DFT results

formula  space group  case  functional  remark  defect formation energy [eV]
Mg<sub>3</sub>S<sub>2</sub>Se  #9  neutral selenium on the sulfur site (site 2 of 2), 72-atom supercell, referenced to the pure elements  LDA  doubtful: the cell isn't fully relaxed  0.54